Simulation summary

r2SCAN predicts that the Ba3Ca4H12BrCl(0001) surface (space group P-6) has a surface energy γ of 0.46 J m⁻².

r2SCAN predicts that the (106) surface of Hg3Zn3Se4S2 (space group I-42d) has a surface energy γ of 0.31 J m⁻².

r²SCAN+rVV10 gives the In8As7NS32(112) surface (space group P-4) (remark: may be polar) a surface energy γ of 0.44 J m⁻².

r2SCAN gives the Pd4AuHg3(001) surface (space group P4/mmm) a surface energy γ of 1.18 J m⁻².

r2SCAN predicts that the Ho2ScOsB8(112) surface (space group Pmc21) has a surface energy γ of 2.30 J m⁻².

r2SCAN gives the antiperovskite Ba3PbN(110) surface a surface energy γ of 0.41 J m⁻².

r2SCAN gives the Lu12Zr11PO41N(110) surface (space group Cm) a surface energy γ of 1.28 J m⁻².

r²SCAN+rVV10 gives the In4Al5Sb9(211) surface (space group I-4m2) (remark: may be polar) a surface energy γ of 0.78 J m⁻².

r2SCAN predicts that the (0001) surface of Ti3CdTlB4 (space group P3m1) has a surface energy γ of 0.49 J m⁻².

r²SCAN+rVV10 predicts that the (0001) surface of InSb2Se3S3 (space group P-31m) has a surface energy γ of 0.14 J m⁻².

PBEsol predicts that the Rh2SiSb(011) surface (space group P21/m) has a surface energy γ of 1.37 J m⁻².

r2SCAN predicts that the LaNiSi2(110) surface (space group Cmcm) (NM calculation) has a surface energy γ of 1.35 J m⁻².

r2SCAN predicts that the (22-3) surface of Hf2Ta4Rh5Ir2Sb7 (space group C2) (remark: may be polar) has a surface energy γ of 1.79 J m⁻².

r2SCAN predicts that the MnCo2Si3(100) surface (space group Cmmm) has a surface energy γ of 1.29 J m⁻².

r2SCAN gives the BaAg2O4(110) surface (space group I41/a) a surface energy γ of 0.97 J m⁻².

r2SCAN predicts that the TiPt2Cd(114) surface (space group I4/mmm) has a surface energy γ of 1.63 J m⁻².

r2SCAN predicts that the (10-14) surface of Ca2AlNbO6 (space group R-3) has a surface energy γ of 1.52 J m⁻².

r²SCAN+rVV10 predicts that the (001) surface of Hg10GeTcSe4S8 (space group P1) (remark: perhaps lowered by a distortion) has a surface energy γ of 0.35 J m⁻².

r2SCAN predicts that the PbIn16Se7S16(110) surface (space group C2) (remark: may be polar) has a surface energy γ of 0.41 J m⁻².

r2SCAN predicts that the Ge3SiO(11-20) surface (space group P3) (remark: may be polar) has a surface energy γ of 1.21 J m⁻².

r2SCAN predicts that the Ga5Al3SiO14(10-14) surface (space group R3) has a surface energy γ of 1.52 J m⁻².

r2SCAN gives the W2Tc3(211) surface (space group P42/mnm) a surface energy γ of 3.31 J m⁻².

r2SCAN predicts that the Ti3WN6(111) surface (space group Ia-3) has a surface energy γ of 1.13 J m⁻².

PBEsol predicts that the (211) surface of NaWO3 (space group Pm-3m) has a surface energy γ of 1.51 J m⁻².